Computed values

HSE06 run on Hf-Al-Pb compound Hf4AlPb (space group I422) (remark: doubtful) finished: ΔE_mix vs. I4/mcm Hf2Pb and I4/mcm Hf2Al = -32.04 meV atom⁻¹